Computed values

* two layers of pseudomorphic Ta on W(110): r2SCAN+rVV10 (remark: the added element's arrangement is assumed) d-band centre of top-layer Ta relative to the Fermi level 1.27 eV